Computed values

formula	symmetry	theory	result
Ti4Ga5Al	P4/m, No. 83	DFT (r2SCAN)	interband imaginary permittivity ε″ at 0.5 eV 55; interband imaginary permittivity ε″ at 0.75 eV 35; interband imaginary permittivity ε″ at 1 eV 29; interband imaginary permittivity ε″ at 1.25 eV 27; interband imaginary permittivity ε″ at 1.5 eV 24; interband imaginary permittivity ε″ at 2 eV 20
Sc6C2PSe3	C2/m, No. 12	DFT (r2SCAN)	interband imaginary permittivity ε″ at 3 eV 9.1; interband imaginary permittivity ε″ at 5 eV 10
Sc2RuCu	Fm-3m, No. 225	DFT (r2SCAN)	interband imaginary permittivity ε″ at 0.5 eV 12; interband imaginary permittivity ε″ at 0.75 eV 30; interband imaginary permittivity ε″ at 1 eV 41; interband imaginary permittivity ε″ at 1.25 eV 31; interband imaginary permittivity ε″ at 1.5 eV 25; interband imaginary permittivity ε″ at 2 eV 13
Y3Ir7Ga2	R-3m, No. 166	DFT (r2SCAN)	interband imaginary permittivity ε″ at 0.5 eV 81; interband imaginary permittivity ε″ at 0.75 eV 58; interband imaginary permittivity ε″ at 1 eV 45; interband imaginary permittivity ε″ at 1.25 eV 44; interband imaginary permittivity ε″ at 1.5 eV 47; interband imaginary permittivity ε″ at 2 eV 26
BaAuZn2Ga	I4mm	DFT (r2SCAN)	interband imaginary permittivity ε″ at 3 eV 8.3; interband imaginary permittivity ε″ at 5 eV 5.1
Au6Zn6Ga	P6/mmm	DFT (r2SCAN)	interband imaginary permittivity ε″ at 3 eV 8.1; interband imaginary permittivity ε″ at 5 eV 4.7
Pt2AuGe4	C2/m, No. 12	DFT (r2SCAN)	interband imaginary permittivity ε″ at 0.5 eV 54; interband imaginary permittivity ε″ at 0.75 eV 54; interband imaginary permittivity ε″ at 1 eV 43; interband imaginary permittivity ε″ at 1.25 eV 38; interband imaginary permittivity ε″ at 1.5 eV 32; interband imaginary permittivity ε″ at 2 eV 21
Sc2Cu3Ga	Fmmm, No. 69	DFT (r2SCAN)	interband imaginary permittivity ε″ at 0.5 eV 87; interband imaginary permittivity ε″ at 0.75 eV 57; interband imaginary permittivity ε″ at 1 eV 32; interband imaginary permittivity ε″ at 1.25 eV 19; interband imaginary permittivity ε″ at 1.5 eV 18; interband imaginary permittivity ε″ at 2 eV 11
Co3Pd	P6_3/mmc, No. 194	DFT (r2SCAN)	interband imaginary permittivity ε″ at 3 eV 12; interband imaginary permittivity ε″ at 5 eV 6.5
Pt8Sn	I4/mmm	DFT (r2SCAN)	interband imaginary permittivity ε″ at 0.5 eV 103; interband imaginary permittivity ε″ at 0.75 eV 62; interband imaginary permittivity ε″ at 1 eV 44; interband imaginary permittivity ε″ at 1.25 eV 30; interband imaginary permittivity ε″ at 1.5 eV 26; interband imaginary permittivity ε″ at 2 eV 21
SrMgGa	C2/m, No. 12	DFT (r2SCAN)	interband imaginary permittivity ε″ at 3 eV 10; interband imaginary permittivity ε″ at 5 eV 3.6
Ca2AgAl	P4/mmm, No. 123	DFT (r2SCAN)	interband imaginary permittivity ε″ at 3 eV 7.4; interband imaginary permittivity ε″ at 5 eV 3.6